Simulation summary

[DFT-PBEsol] ZrZnGa (C2/m): lowest ω_opt(Γ) (< 0 if imaginary) = 65.85 cm-1, total EPC strength λ = 0.241, electronic mean free path at T = 300 K = 8.257 nm
[rVV10] MgAcGeBr (R-3m) (remark: without LO-TO splitting): top zone-centre optical mode = 257 cm-1